Li3In2CoO6 (C2/m) was studied in DFT (PBEsol) (remark: doubtful), where its mean clamped-ion dielectric constant equals 5.188 and its n_∞ (orientational average) equals 2.278.
A (010)-oriented surface of monoclinic TaNbO₅ (#11) (t_film = 5.8 Å) was studied in DFT (PBE), where its mean NN distance equals 1.875 Å, its separation of the film's two opposite outermost atomic planes equals 5.158 Å and its separation of the closest pair of atoms equals 1.803 Å.